Calculated properties

Crystal; System; Method; Remark; Result
near-interface Si dangling bond (three N neighbours) with an extra F, Si3N4 on polar-face Al0.25Ga0.75N; 1.0 Å into the amorphous Si3N4 from interface 2, the N face, (000-1), of Al0.25Ga0.75N against Si3N4; DFT (r2SCAN); "one site in one model; the site was built around H, so may be tight; a lower structure may be missing; not checked against measurements"; "passivation reaction energy relative to F2 molecules, with the Fermi level at Al0.25Ga0.75N midgap (negative if exothermic) -4.81 eV; energy of passivation by HF with release of 1/2 H2 (exothermic if negative), Fermi level at mid-gap of Al0.25Ga0.75N -1.99 eV"
nitrogen dangling bond with two Si neighbours and one Ga neighbour plus an added F atom, near the interface of Si3N4 grown on the polar faces of GaN; 1.1 Å into the amorphous Si3N4 from interface 1, the Ga face, (0001), of GaN against Si3N4; HISS; "one site in one model; the site was built around H, so may be tight; a lower structure may be missing; the passivant doesn't stay bonded at the defect; the defect moves or rebonds away from this site; not checked against measurements"; "passivation reaction energy relative to F2 molecules, with the Fermi level at GaN midgap (negative if exothermic) -1.49 eV; energy of passivation by HF with release of 1/2 H2 (exothermic if negative), Fermi level at mid-gap of GaN 1.55 eV"
Sn substituting for In, with F added, near the a-HfO2/a-In2O3 interface; 6.6 Å into the amorphous In2O3 from interface 1; hybrid DFT (HSE06); "one site in one model; the passivant doesn't stay bonded at the defect; includes a wider rearrangement of the stack; not checked against measurements"; "passivation reaction energy referenced to F2 molecules, with the Fermi level at mid-gap of amorphous In2O3 (negative = exothermic) -2.37 eV; DFT reaction energy of HF passivation with 1/2 H2 by-product, EF at mid-gap in amorphous In2O3 (negative values exothermic) 0.54 eV"
an N dangling bond (backed by two Si) with added F near the interface of Si3N4 on Si(001); 0.4 Å into the amorphous Si3N4 from interface 1; DFT (r2SCAN); "one site in one model; the defect moves or rebonds away from this site; the site was built around H, so may be tight; a lower structure may be missing; its depth differs with its charge; not checked against measurements"; "passivation energy relative to F2 molecules (negative if exothermic) with the Fermi level at Si midgap 0.16 eV; reaction energy for passivation by HF with release of 1/2 H2 (EF at Si mid-gap, negative = exothermic) 2.98 eV"
O vacancy with added 2 F near the interface of SiO2 on the polar faces of 4H-SiC (model 3); 0.8 Å into the amorphous SiO2 from interface 1, the Si face, (0001), of 4H-SiC against SiO2; HISS; "one site in one model; not checked against measurements"; "passivation energy (negative if exothermic) relative to molecular F2, for EF at the 4H-SiC mid-gap -8.84 eV; passivation reaction energy (negative if exothermic) from 2 HF, releasing H2 (Fermi level at mid-gap of 4H-SiC) -2.76 eV"